{"formula": "CrRh", "sg": "Pmma, no. 51", "xc": "r²SCAN", "enthalpy of formation [eV/atom]": -0.16}